First-principles data

formula  space group  theory  remark  formation energy per atom [eV/atom]
Nb2AsP  Imm2  PBE+rVV10L  doubtful: it includes the strain energy of another functional's geometry  -0.9